Computed values

Compound; Space group; Theory; Remark; Result
InCuF4; R-3m, no. 166; vdW-DF-cx; doubtful; "density of states within about 0.2 eV of the Fermi level 0.405 states/eV per atom; spin polarisation near the Fermi level -67.35 %"
AlTi; R-3m, no. 166; LAK; -; "density of states within about 0.2 eV of the Fermi level 1.001 states/eV per atom; mean Fermi velocity 3.034 10⁵ m/s"